We ran r²SCAN+rVV10 on wz-GaN with Sc on 33.3% of all cation sites, ordered into alternate cation layers along c (no applied stress or strain, Ga32Sc16N48 cell, mono-domain) and found that its clamped-ion piezoelectric stress constant e33 is -0.91 C m⁻², its internal-strain contribution to the piezoelectric constant e33 is 2.22 C m⁻² and its C33 at fixed internal atomic coordinates is 357 GPa. When polar HfO2 (Pca2_1, No. 29) with 12.5% overall cation-site Y occupancy built up by successively filling adjacent cation layers parallel to the bc plane and 3.12% of the O positions left empty to compensate (σ = 0, Hf28Y4O62 simulation cell, monodomain, direction 1 = longest axis, direction 3 = +P defined from the fluorite structure) is calculated with r²SCAN+rVV10, the clamped-ion piezoelectric stress constant e33 is 0.50 C m⁻², the internal-strain contribution to the piezoelectric constant e33 is -1.70 C m⁻² and the C33 at fixed internal atomic coordinates is 436 GPa. When wurtzite AlN with B on 25% of the cation sites (stress-free, one quasi-random Al36B12N48 cell, single domain) is calculated with r²SCAN+rVV10, the clamped-ion piezoelectric stress constant e33 is -0.50 C m⁻², the internal-strain contribution to the piezoelectric constant e33 is 1.55 C m⁻² and the C33 at fixed internal atomic coordinates is 520 GPa. We ran r²SCAN+rVV10 on wurtzite-structure AlN with 8.33% of its cation sites occupied by B ((0001) film, εxx = εyy = -1%, single SQS cell (Al44B4N48), single ferroelectric domain) and found that its clamped-ion piezoelectric stress constant e33 is -0.50 C m⁻², its internal-strain contribution to the piezoelectric constant e33 is 1.66 C m⁻² and its C33 at fixed internal atomic coordinates is 515 GPa. When wurtzite-structure AlN with 16.7% of its cation sites occupied by In ((0001) film, εxx = εyy = +3%, single SQS cell (Al40In8N48), single ferroelectric domain) is calculated with r²SCAN+rVV10, the clamped-ion piezoelectric stress constant e33 is -0.37 C m⁻², the internal-strain contribution to the piezoelectric constant e33 is 2.31 C m⁻² and the C33 at fixed internal atomic coordinates is 397 GPa. We ran r²SCAN+rVV10 on ZrO2 (polar orthorhombic Pca2₁) doped with Mg on 3.12% of the cation sublattice and charge-balanced by vacancies on 1.56% of O sites (Zr31MgO63 SQS (one configuration), (001) film, in-plane strain -2% biaxial, single domain, long axis labelled 1, polarization axis labelled 3 with its sense taken from the fluorite parent) (remark: functionals disagree widely) and found that its clamped-ion piezoelectric stress constant e33 is 0.66 C m⁻² and its internal-strain contribution to the piezoelectric constant e33 is -1.39 C m⁻². We ran r²SCAN+rVV10 on wurtzite GaN with Li on 2.08% of the cation sites and Zr on 4.17% of the cation sites (stress-free, one quasi-random Ga45Zr2LiN48 cell, single domain) and found that its clamped-ion piezoelectric stress constant e33 is -0.88 C m⁻², its internal-strain contribution to the piezoelectric constant e33 is 1.84 C m⁻² and its C33 at fixed internal atomic coordinates is 444 GPa. When Pca2₁ ZrO2 with 12.5% Ti on the cation sites (Zr28Ti4O64 SQS (one configuration), (001) film, in-plane strain +2% biaxial, single domain, long axis labelled 1, polarization axis labelled 3 with its sense taken from the fluorite parent) is calculated with r²SCAN+rVV10 (remark: the polar phase is strongly distorted), the clamped-ion piezoelectric stress constant e33 is 0.53 C m⁻², the internal-strain contribution to the piezoelectric constant e33 is -4.27 C m⁻² and the C33 at fixed internal atomic coordinates is 417 GPa.